DFT results

According to DFT-r2SCAN, AuIrNb2 (P4/mmm) has a field gradient Vzz (Nb) of 0.13 ×10²¹ V/m², a field gradient's asymmetry (Nb) of 0.00, a quadrupole coupling size (Nb) of 0.970 MHz, a highest NQR line (Nb) of 0.162 MHz, a field gradient Vzz (Ir) of 0.26 ×10²¹ V/m² and a field gradient's asymmetry (Ir) of 0.00.